Task: estimate the PET-OMat-S (machine-learned potential) result for the scandium ruthenium iron oxide Sc2RuFeO6 (R3).
Answer: bulk modulus B_0 174 GPa

Task: estimate the WC result for L10 NiCu (P4/mmm).
Answer: average band velocity magnitude at E_F 2.870 10⁵ m/s

Q: What does r2SCAN give for a sheet of ordered In0.5Ga0.5S (ε_biax = +1.5% in plane) (remark: doubtful)?
A: The ionization potential (IP) is 6.7 eV.

Task: estimate the vdW-DF result for Hf4ZrN5 (I4/mmm).
Answer: V/N 12 A^3/atom

Task: estimate the EAM (force field) result for Ni2Cu3 intermetallic (C2/m) (+1% biaxial strain parallel to (001)).
Answer: strain energy 1.477 meV per atom and avg. in-plane stress (+ = tension) 1.989 GPa

Q: What does PBEsol give for a sheet of NbWS4 (+2% uniaxial strain in its plane, at right angles to a shortest lattice vector, other dimensions held)?
A: The electron work function is 6.0 eV.

Q: What does PBEsol+U give for the hafnium zirconium tin oxide HfZr2SnO8 (Pmm2)?
A: The electron effective mass m* is 0.45 mₑ.

Task: estimate the MACE-MPA-0+D3(BJ) (machine-learned potential) result for Pb2ZrTiO6 (R3m).
Answer: total energy with respect to the I4mm structure -1.04 meV per atom